Simulation summary

MgCo4Ga3 (R-3m), (11-20) surface, 10.1 Å film / GGA-PBEsol / surface energy 1.9 J/m²
silver trifluoride (AgF3) (Pnma), (001) surface, slab thickness = 8.4 Å / GGA-PBEsol / surface energy 0.4 J/m²